DFT results

Compound & Case & Functional & Remark & Adsorbate-modified work function [eV] \\
\hline
pristine ruthenium (0001) substrate & reacted Cl2 (split into 2 × Cl (on Ru)), surface concentration Γ = 0.99 nm⁻² & r2SCAN on r2SCAN+rVV10 geometries & other products may be lower & 4.96 \\
pristine molybdenum (110) substrate & adsorbed product of the step MoCl5 → MoCl4* + Cl*, surface concentration Γ = 0.89 nm⁻² & r2SCAN on r2SCAN+rVV10 geometries & the product may have lower forms & 4.43 \\